CsRbAgCuTe2 (space group No. 187), 2 + 2 superlattice by PET-MAD-S 1.6 (machine-learned potential) => G_H 16.06 GPa, VRH Young's modulus 40.21 GPa, C11 64.43 GPa, C12 27.36 GPa, C13 10.93 GPa, C33 34.28 GPa
ReAuGa2 (space group No. 51) by PET-OMat-S (machine-learned potential) => G_H 31.13 GPa, VRH Young's modulus 86.54 GPa, Poisson's ratio ν_H in the Hill approximation 0.390, longitudinal sound speed in the polycrystalline material 3.625 km/s, transverse elastic wave velocity in the polycrystal 1.539 km/s, Debye temperature Θ_D from the average sound velocity 203.4 K